crystal & symmetry & method & remark & result \\
\hline
alpha-Na$_3$UO$_4$ & - & HSE06 hybrid DFT & - & computed E$_g$ (direct) 3.73 eV \\
C$_{17}$H$_{17}$ClIN$_3$O & No. 9 & r2SCAN+rVV10 shifted to the HSE06 gap & - & refractive index n for 589 nm light polarised at 35° to the c axis 1.71; refractive index n$_b$ at 589 nm 1.80; refractive index at 589 nm for light polarized at 10° to a 1.87 \\
K$_2$Ba$_3$Cu$_2$Sb$_2$S$_{10}$ & No. 12 & HSE06 hybrid DFT & - & computed E$_g$ (direct) 2.31 eV; computed E$_g$ (with SOC) 2.24 eV; computed minimum vertical band gap in the presence of SOC 2.30 eV \\
Ca$_8$Ag$_2$Al & No. 12 & r2SCAN meta-GGA & - & shortest Ca–Ag distance 3.10 Å; shortest Ca–Al distance 3.28 Å \\
Y-Ir-Ag-Al compound Y2IrAgAl4 & Amm2, no. 38 & r2SCAN meta-GGA & - & reflectance at 450 nm 47 %; reflectance at 550 nm 52 %; reflectance at 633 nm 58 %; reflectance at 650 nm 58 % \\
B19 WIr & No. 51 & r2SCAN meta-GGA & - & wavelength of the dip in reflectivity 630 nm; dip reflectance 47 % \\
Sc$_4$NiGe$_8$ & No. 25 & r2SCAN meta-GGA & - & ρ × λ (worst axis) 61.2 ×10⁻¹⁶ Ω m² \\
K$_2$Co$_3$(P$_2$O$_7$)$_2$·2H$_2$O & No. 14 & r2SCAN+U & - & shortest H–O distance 0.98 Å; shortest P–O distance 1.51 Å; shortest Co–O distance 2.04 Å; shortest K–O distance 2.67 Å \\
Rb$_2$TlCo$_2$F$_7$ & No. 44 & r2SCAN+U & - & maximum spin moment within an atomic sphere 2.63 μB; min E(other magnetic orders) − min E(altermagnetic orders) -29 meV per magnetic atom \\
Fr$_2$RbGdF$_6$ & No. 225 & r2SCAN meta-GGA & - & depth of the other spin channel's band edge below the valence band maximum 0.91 eV; E$_{CBM}$(opposite spin) − E$_{CBM}$ 0.05 eV \\
NaLi$_2$NpBr$_6$ & No. 146 & r2SCAN+U & - & mean atomic volume 28.6 Å³ per atom \\
Na$_2$LiVCl$_6$ & No. 146 & r2SCAN+U & - & density of states effective mass for electrons 3.7 m₀; N$_c$ at 300 K 1.8e+20 per cm³; separation between the lowest conduction band and the next one of the same spin 1.49 eV; exchange splitting between the conduction band minima of the two spin channels 1.24 eV; effective mass (holes) 6.8 m₀; density of states effective mass of holes 8.9 m₀ \\
Sc$_4$Sn & No. 74 & r2SCAN meta-GGA & - & Sc–Sc nearest-neighbor distance 2.93 Å; shortest Sc–Sn distance 3.09 Å \\
Fe3Pd6Au & P21/m & r2SCAN meta-GGA & - & total magnetic moment per atom 1.19 μ_B/atom \\
Ba$_2$Sn$_2$Sb$_2$As & No. 12 & r2SCAN+rVV10 & - & ε$_2$ at 0.5 eV excluding the intraband (Drude) term 13; ε$_2$ at 0.75 eV excluding the intraband (Drude) term 9.6; ε$_2$ at 1 eV excluding the intraband (Drude) term 14; ε$_2$ at 1.25 eV excluding the intraband (Drude) term 13; ε$_2$ at 1.5 eV excluding the intraband (Drude) term 15; ε$_2$ at 2 eV excluding the intraband (Drude) term 11 \\
LaPdSb & No. 186 & r2SCAN+rVV10 & - & Fermi-level density of states g(E$_F$) in the presence of SOC 0.13 per eV per atom \\
La2IrPt & P-3m1 & r2SCAN meta-GGA & - & reflectance at 450 nm 42 %; reflectance at 550 nm 36 %; reflectance at 633 nm 32 %; reflectance at 650 nm 33 % \\
C10H18N2O6 & P21 & r2SCAN+rVV10 & - & E_above_hull 123 meV per atom; crystal binding energy relative to isolated atoms 4.55 eV per atom; crystallographic density D$_x$ 1.49 g/cm3 \\
Cs$_3$LaU$_2$Se$_9$ & No. 164 & r2SCAN+rVV10 & - & E_above_hull 84 meV per atom; crystal binding energy relative to isolated atoms 4.33 eV per atom; crystallographic density D$_x$ 5.67 g/cm3; formation energy per atom including spin-orbit coupling -1.497 eV per atom \\
TlAg$_2$CdCl$_8$ & No. 10 & r2SCAN+rVV10 & - & main component V$_{zz}$ of the EFG tensor at Tl 11.8 ×10²¹ V/m²; (V$_{xx}$ − V$_{yy}$)/V$_{zz}$ at the Tl site 0.46; main component V$_{zz}$ of the EFG tensor at Ag -2.11 ×10²¹ V/m²; (V$_{xx}$ − V$_{yy}$)/V$_{zz}$ at the Ag site 0.62; main component V$_{zz}$ of the EFG tensor at Cd -1.72 ×10²¹ V/m²; (V$_{xx}$ − V$_{yy}$)/V$_{zz}$ at the Cd site 0.17 \\
Ni$_5$PdAl$_6$ & No. 65 & r2SCAN meta-GGA & - & shear modulus of elasticity 77.2 GPa; Young's modulus of elasticity 202 GPa; Poisson's ratio 0.31; crystallographic density D$_x$ 6.38 g/cm3; bulk modulus of elasticity 175 GPa; universal elastic anisotropy (A$_U$) 1.9 \\
Mo2CoNi & Pmm2 & r2SCAN meta-GGA & - & DOS at the Fermi level 0.68 per eV per atom \\
Ba2Au2SnP & P-6m2 & r2SCAN meta-GGA & - & main component V$_{zz}$ of the EFG tensor at P -9.38 ×10²¹ V/m²; (V$_{xx}$ − V$_{yy}$)/V$_{zz}$ at the P site 0.00 \\
Rb2Au2NpTe4 & C2/m & r2SCAN+rVV10 & - & mean atomic volume 33.8 Å³ per atom \\
Pt2MnGa & I4/mmm & r2SCAN meta-GGA & metallic, and in good metals electrons carry most of the heat & bulk-to-shear modulus ratio 3.31; compressional wave velocity 4.28 km s⁻¹; shear wave velocity 1.99 km s⁻¹; average speed of sound 2.24 km s⁻¹; characteristic Debye temperature Θ 272 K; theoretical minimum κ$_L$ 0.77 W/mK \\
orthorhombic BiF$_3$ & - & r2SCAN meta-GGA & - & energy separation ΔE to the next valence band 0.00 eV \\
Sr2Au7Bi & P-4m2 & r2SCAN meta-GGA & - & unsigned quadrupole coupling constant (QCC) of Bi 368 MHz; Bi NQR frequency ν$_{NQR}$ (highest line) 61.3 MHz \\
B2 HfCo & - & r2SCAN meta-GGA & - & logarithmic derivative of the magnetic moment with respect to volume 1.60; bulk modulus of elasticity 150 GPa \\
Ca$_3$Pa$_2$PuP$_6$ & No. 12 & r2SCAN meta-GGA & - & mean atomic volume 24.0 Å³ per atom \\
TiNb$_2$Al$_2$ & No. 127 & r2SCAN meta-GGA & - & DOS at the Fermi level 0.69 per eV per atom \\
K$_2$CdBiH & No. 11 & r2SCAN+rVV10 & - & avg. Bader vol. (K) 24.2 Å³; avg. Bader vol. (Cd) 25.9 Å³; avg. Bader vol. (Bi) 53.5 Å³; avg. Bader vol. (H) 18.5 Å³ \\
YScRuRh & No. 216 & r2SCAN meta-GGA & - & Rh 4d orbital occupancy per atom 8.4; barycentre of the filled part of the Rh 4d band referenced to the Fermi energy -2.45 eV \\